Calculations on the etch step (*O)2Si(OH)2 + HF(g) + NH3(g) → (*O)2SiF(OH) + H2O(g) + NH3(g) (HF replacing OH, with NH3 as the proton's relay) on amorphous SiO2 with 4.1 OH per nm² (at a site where one Si atom starts bonded to O at 1.60, O at 1.63, O at 1.64, O at 1.64 Å, 1.45 nm² cell) with r2SCAN+rVV10 (remark: one patch of a glass that a learned potential made; one site of one small amorphous model; the surface is metastable, as it has a lower form) yield a zero-point correction to the activation barrier (from the adsorbed state) of 0.04 eV, a zero-point correction to the transition-state energy (relative to the separated reactants) of 0.21 eV and a zero-point correction to the reaction energy (from the separated reactants to the separated products) of 0.00 eV.